Computed values

Task: estimate the SevenNet-l3i5 (machine-learned potential) result for trigonal RhNi2Al3 [No. 164].
Answer: elastic stiffness constant C44 30.16 GPa, VRH Poisson's ratio 0.396, speed of sound (longitudinal, polycrystalline) 5.700 km s⁻¹, polycrystalline shear wave velocity 2.369 km s⁻¹ and ΘD (elastic) 342.4 K

Q: What does MACE-MPA-0 (machine-learned potential) give for tetragonal ordered Zn0.2Mg0.8Se0.4Te0.6 [No. 119]?
A: The elastic stiffness constant C44 is 22.20 GPa, the VRH Poisson's ratio is 0.331, the speed of sound (longitudinal, polycrystalline) is 4.059 km s⁻¹, the polycrystalline shear wave velocity is 2.038 km s⁻¹ and the ΘD (elastic) is 218.1 K.

Q: What does DFT (PBEsol) give for tetragonal ordered InAs0.2Sb0.8 [No. 119]?
A: The elastic stiffness constant C44 is 27.51 GPa, the VRH Poisson's ratio is 0.296, the Vickers hardness (empirical model) is 3.180 GPa, the speed of sound (longitudinal, polycrystalline) is 3.588 km s⁻¹, the polycrystalline shear wave velocity is 1.930 km s⁻¹ and the ΘD (elastic) is 199.3 K.

Q: What does SevenNet-0+D3(BJ) (machine-learned potential) give for KPdO6Br [P312]?
A: The elastic stiffness constant C44 is 17.02 GPa, the VRH Poisson's ratio is 0.298, the speed of sound (longitudinal, polycrystalline) is 4.530 km s⁻¹, the polycrystalline shear wave velocity is 2.429 km s⁻¹ and the ΘD (elastic) is 326.2 K.

Q: What does Stillinger-Weber (force field) give for rhombohedral ordered Cd0.2Zn0.8S0.8Te0.2 [No. 160]?
A: The elastic stiffness constant C44 is 28.91 GPa, the VRH Poisson's ratio is 0.328, the speed of sound (longitudinal, polycrystalline) is 5.637 km s⁻¹, the polycrystalline shear wave velocity is 2.851 km s⁻¹ and the ΘD (elastic) is 336.4 K.

Task: estimate the DFT-LDA result for cubic NiIr3 [No. 221].
Answer: elastic stiffness constant C44 202.4 GPa, maximum site-projected spin moment 0.518 μ_B, VRH Poisson's ratio 0.294, speed of sound (longitudinal, polycrystalline) 5.401 km s⁻¹, polycrystalline shear wave velocity 2.915 km s⁻¹ and ΘD (elastic) 409.9 K

Q: What does PET-OMat-S (machine-learned potential) give for trigonal TiV2CN2 [No. 156]?
A: The elastic stiffness constant C44 is 140.8 GPa, the VRH Poisson's ratio is 0.239, the speed of sound (longitudinal, polycrystalline) is 9.796 km s⁻¹, the polycrystalline shear wave velocity is 5.739 km s⁻¹ and the ΘD (elastic) is 903.9 K.

Measurements on ScPt (Pm-3m) find a Debye temperature of 227 K (CsCl type, calorimetric, extrapolated to 0 K).
Q: What does DFT (PBEsol) give for B2 ScPt [No. 221]?
A: The elastic stiffness constant C44 is 59.40 GPa, the VRH Poisson's ratio is 0.368, the speed of sound (longitudinal, polycrystalline) is 4.290 km s⁻¹, the polycrystalline shear wave velocity is 1.963 km s⁻¹ and the ΘD (elastic) is 254.6 K.